Compound  Case  Method  Remark  log₁₀ of the net reaction rate per surface site (s⁻¹) at 150 °C, side reactions ignored  log₁₀ of the net reaction rate per surface site (s⁻¹) at 250 °C, side reactions ignored  log₁₀ of the net reaction rate per surface site (s⁻¹) at 350 °C, side reactions ignored  log₁₀ of the net reaction rate per surface site (s⁻¹) at 450 °C, side reactions ignored
dried amorphous SiO2, with strained, exposed Si and 1.4 free OH per nm²  reaction GeH4 → GeH3* + H* (with the H going to the surface's O, opening one of the surface's Si-O bonds), 1.45 nm² cell, gas at 10 Pa  transition-state theory on optB88-vdW//r2SCAN+rVV10  r2SCAN+rVV10 missed its lab check on sticking probabilities; one patch of a glass that a learned potential made; the slab has a lower form  -9.0  -6.9  -5.4  -4.5